Calculated properties

At the HSE06 level, Ta at the Zr position neighboring Si at the Zr position in m-zirconium oxide (remark: some electrons of Si_Zr–Ta_Zr(-2) may be the host's own) shows an E(-/2-) - E_VBM of 4.95 eV and an E_CBM - E(-/2-) of 0.25 eV.
At the r²SCAN with HSE06 band edges level, an Ag vacancy defect in AgF4NaZn [Imma] (remark: further charges may be stable) shows an E(0/-) - E_VBM of 1.79 eV and an E_CBM - E(0/-) of 1.99 eV.
According to r2SCAN, the (010) face of double perovskite InO6Sr2Ta (O termination above O and SrO, from the bulk band edges) has an ionization energy of 6.9 eV.
According to r2SCAN, the (010) face of Al2N2O3SiSr [P212121] (Sr termination above N (out of AlN), Al (out of AlN) and O, from the bulk band edges) has an EA of 1.6 eV.
According to r2SCAN, the (100) face of linnaeite (tricobalt tetrasulfide) (Co termination above 2 S, from the bulk band edges) has an ionization energy of 5.7 eV.
According to r²SCAN+rVV10 with HSE06 band edges, a Cd antisite on the Te site in BeCdTe2 [I-42d] has a free-to-bound emission linewidth at 300 K (electron capture in charge state +1) of 0.34 eV.
At the r2SCAN level, the (011) face of CuF11NaZr2 [P-1] (half a layer of F termination above 2 F, from the bulk band edges) shows an EA of 6.3 eV.
According to HSE06, the (001) face of CuInSe4Sn [I-4] (half a layer of Sn termination above 2 Se, from the bulk band edges) has an ionization energy of 5.5 eV.
According to r²SCAN+U, the (10-11) face of BFe2O12P3 [P63/m] (O (out of FePO2) termination above O, FePO (out of FePO2) and O) has a vertical relaxation of surface oxygen (negative towards the centre of the slab) of -0.83 Å.
At the r2SCAN level, the (010) surface of Na3Y(CO3)3 [Ama2] (ending in 2 O over 2 O and 2 O and, on the other side, ending in O over O and NaCO) shows an average surface formation energy of 0.63 J m⁻², an occupied surface-state energy referenced to the valence band top of 0.76 eV, an unoccupied surface-state depth (Ec − Ess) of 0.84 eV and a directionally averaged mean tensile surface stress f of 0.6 N/m.
According to r2SCAN, C on N's site next to Li on Al's site in wurtzite AlN [P63mc] (remark: C_N–Li_Al can rearrange into a lower defect) has an Eb (energy released on pairing) for (C_N-Li_Al)^- formed from C_N^0 + Li_Al^- of 1.05 eV, an Eb (energy released on pairing) for (C_N-Li_Al)^2- formed from C_N^- + Li_Al^- of 0.54 eV and an Eb (energy released on pairing) for (C_N-Li_Al)^3- formed from C_N^- + Li_Al^2- of -1.63 eV.
At the r2SCAN level, the (110) face of HfN2Ti [P4/mmm] (HfN2Ti termination above HfN2Ti) shows an azimuthally averaged tensile surface stress of 3.6 N/m.
At the r²SCAN with HSE06 band edges level, an Y antisite on the Co site in Co3O6Y [C2/m] (Wyckoff site 4h, x = 0, y = 0.17, z = 0.5) (remark: further charges may be stable) shows a 0–0 transition energy for hole capture starting from charge state -1 of 3.36 eV, a structural relaxation energy after a defect of charge -1 captures a hole of 0.65 eV, an average phonon energy for hole capture in charge state -1 of 66 meV, a lower-bound estimate of the Huang–Rhys parameter S for hole trapping in charge state -1 of 9.7, a classical activation energy for non-radiative capture of a hole by the defect with charge -1 of 2.85 eV and an emission maximum assuming radiative hole capture by a center of charge -1 of 2.71 eV.
At the HSE06 level, interstitial Ru (Ru_i) diffusion in germanium oxide [P3121] (α-quartz, charge state +1, unpaired electrons: 3) shows a migration barrier Em in the [0 0 1] direction of 0.22 eV.
At the HSE06 level, an O self-interstitial neighboring an O self-interstitial in HZO [Pc] (chemically ordered alloy) (remark: O_i–O_i(-4) may not be converged) shows an Eb (energy released on pairing) for (O_i-O_i)^4- formed from O_i^2- + O_i^2- of 0.63 eV.
According to HSE06, N at the O position in PZT 20/80 [Cmm2] (Wyckoff position 8f (0.25, 0.35, 0.35)) has an E(3+/2+) - E_VBM of 0.24 eV and an E_CBM - E(3+/2+) of 2.97 eV.